First-principles data

crystal & case & functional & remark & result \\
\hline
SiH2I2 adsorbed on Si-terminated CoSi2(111) precovered with 4.0 (Cp) per nm² & A = 1.49 nm² & optB88-vdW//rev-vdW-DF2 & the same calculation in rev-vdW-DF2 missed its lab check on clean surfaces & surface binding energy of the adsorbate, Eb (negative if bound) -0.73 eV \\
Al(Me-amd)(C2H5)2 adsorbed on Al-terminated θ-CuAl2(001) & Me-amd: N,N'-dimethylacetamidinate & r2SCAN+rVV10//rev-vdW-DF2 & the same calculation in rev-vdW-DF2 missed its lab check & surface binding energy of the adsorbate, Eb (negative if bound) -2.00 eV; reaction energy to form it from solid aluminum and gaseous CH₄, NH₃ and H₂ 5.01 eV \\
SiI3OC(CH3)(CHC(CH3)(O)) adsorbed on Ru/Si-terminated CsCl-type RuSi(110) & - & RPBE//rev-vdW-DF2 & the same calculation in rev-vdW-DF2 missed its lab check; a lower, chelated state may have been missed & surface binding energy of the adsorbate, Eb (negative if bound) 0.89 eV; ΔE_form against gas-phase CH₄, H₂O, SiH₄, HI and H₂ 5.33 eV \\
N atom adsorbed on the clean Ni(111) surface & 1.20 adsorbates per nm² & RPBE & the same calculation in r2SCAN+rVV10 missed its lab check & adsorption energy, negative when adsorption is favourable -4.94 eV; E_ads (vs. ½ N₂) 0.12 eV \\
O₃ on the (101) surface of α-cristobalite SiO₂ carrying 4.9 Si–CH₃ groups per nm² & non-dissociative adsorption, θ = 0.61 nm⁻² & HSE06-D3//r2SCAN+rVV10 & not checked against measurements; at best metastable, as a reacted form is lower in r2SCAN+rVV10 & adsorption energy, negative when adsorption is favourable -0.11 eV \\
Al(C₂H₅)Cl₂ on the Al/Ni-terminated (110) surface of NiAl & - & rev-vdW-DF2 & this method missed its lab check & surface binding energy of the adsorbate, Eb (negative if bound) -1.64 eV; reaction energy to form it from solid aluminum and gaseous CH₄, HCl and H₂ -2.39 eV \\
IrF3 adsorbed on Si-terminated IrSi(011) (axes b < a < c) & - & rev-vdW-DF2 & this method missed its lab check; some starts fell apart, so it may be short-lived & surface binding energy of the adsorbate, Eb (negative if bound) -5.13 eV; formation energy referenced to solid Ir and gas-phase HF and H₂ 0.42 eV \\
SiMe3Cl adsorbed on fluorinated β-Ga2O3(010), with 2.9 terminal F and 8.7 bridging F per nm² & coverage 0.73 per nm², intact & r2SCAN+rVV10 & not checked against measurements; the surface is metastable, as it has a lower form; at best metastable, as a reacted form is lower in r2SCAN+rVV10 & adsorption energy, negative when adsorption is favourable -1.06 eV \\
EtSH adsorbed on 4H-SiC(0001), with one H on each top Si atom & non-dissociative adsorption, θ = 1.02 nm⁻² & rev-vdW-DF2//r2SCAN+rVV10 & not checked against measurements & adsorption energy, negative when adsorption is favourable -0.25 eV \\
ZrCp2Me2 adsorbed on bare Cu(111) & non-dissociative adsorption, θ = 1.14 nm⁻² & vdW-DF2 & the same calculation in r2SCAN+rVV10 missed its lab check & adsorption energy, negative when adsorption is favourable -0.61 eV \\
EtOH adsorbed on GaN(0001), with OH on three in four of the top Ga atoms and H2O on the rest & non-dissociative adsorption, θ = 0.95 nm⁻² & rev-vdW-DF2//r2SCAN+rVV10 & not checked against measurements; the slab has an unscreened polarization field; the surface is metastable, as it has a lower form & adsorption energy, negative when adsorption is favourable -0.73 eV \\
Mo(CO)6 adsorbed on Si0.5Ge0.5(100)-(2×1), with one H on each dimer atom & coverage 0.82 per nm², intact & r2SCAN+rVV10 & not checked against measurements; one random arrangement of the alloy & adsorption energy, negative when adsorption is favourable -0.43 eV \\